DFT results

formula & case & theory & remark & energy of the heaped or upright form less the flat-lying form [eV] \\
\hline
2-atom Rh nanocluster on the CH$_{3}$-capped Si(111) surface, one CH$_{3}$ per top Si atom & unreacted adsorbed state & HSE06+D3(BJ)//r²SCAN+rVV10 & the same calculation in r2SCAN+rVV10 missed its lab check; may include a change of the surface itself; a lower flat form between the capping groups may have been missed; rests on an intact structure that is metastable against reacting with the surface; the program warned about an electronic state & -1.18 \\
Cu(111)-supported Ti4 cluster & unreacted adsorbed state & r²SCAN+rVV10 & this method missed its lab check & 0.90 \\
a 6-atom Mo cluster on monolayer h-BN & unreacted with the surface & HSE06+D3(BJ)//r²SCAN+rVV10 & the same calculation in r2SCAN+rVV10 missed its lab check; the program warned about an electronic state & -2.13 \\
a 5-atom Cu cluster on bare TiN(111), ending in Ti & unreacted with the surface & GGA-PBEsol & the same calculation in r2SCAN+rVV10 missed its lab check; a larger cell may hold a lower, longer shape; the slab's magnetism may be an artefact & 1.26 \\